[DFT-r2SCAN] Al2InPd5Ca2 [P4/mbm]: intraband plasma frequency = 4.06 eV, square root of the mean-square Fermi velocity = 5.57 ×10⁵ m/s, resistivity–mean free path product (ρλ) = 18.4 ×10⁻¹⁶ Ω m², lowest free-carrier plasma energy = 3.84 eV, ωp,max = 4.48 eV, ρλ along the most favorable axis = 16.2 ×10⁻¹⁶ Ω m²
[r²SCAN+U] RbNp(PO4)2 [C2/m]: Rb-site Vzz = -3.32 ×10²¹ V/m², η of the EFG at Rb = 0.33, abs(CQ) for Rb = 10.7 MHz, position of the highest-frequency peak in the rubidium NQR spectrum = 5.45 MHz, P-site Vzz = -5.45 ×10²¹ V/m², η of the EFG at P = 0.47
[r²SCAN+rVV10] Ba5InSe6 [C2/m]: energy offset ΔE to the next same-spin valence band = 1.06 eV
[r²SCAN+U] Sr3HfV2O9 [C2]: elastic constant C11 = 303 GPa, elastic constant C12 = 94.9 GPa, elastic constant C13 = 100 GPa, elastic constant C22 = 305 GPa, elastic constant C23 = 103 GPa, elastic constant C33 = 300 GPa
[DFT-r2SCAN] Li2MgGeCl6 [R3]: hole effective mass mh* in the (001) plane = 5.3 mₑ, effective hole mass along the crystallographic c axis = 12 mₑ
[r²SCAN shifted to the HSE06 gap] ErYO2CN2 [P3m1] (remark: 4f levels left out): direct absorption onset at α = 1 μm⁻¹ = 6.01 eV, theoretical absorption onset energy minus bandgap = 0.79 eV, direct absorption onset at α = 10 μm⁻¹ = 6.32 eV, α at 589 nm (direct transitions only) = 0.00 per μm, photovoltaic efficiency limit of a 0.5 μm film from direct optical transitions = 0.0 %
[DFT-r2SCAN] AlRhMg2 [P4mm]: imaginary part of the dielectric constant due to interband transitions at 0.5 eV = 26, imaginary part of the dielectric constant due to interband transitions at 0.75 eV = 50, imaginary part of the dielectric constant due to interband transitions at 1 eV = 48, imaginary part of the dielectric constant due to interband transitions at 1.25 eV = 40, imaginary part of the dielectric constant due to interband transitions at 1.5 eV = 27, imaginary part of the dielectric constant due to interband transitions at 2 eV = 17
[DFT-r2SCAN] VNb4Ta [P4/mmm]: formation energy from the elements = 0.0 eV atom⁻¹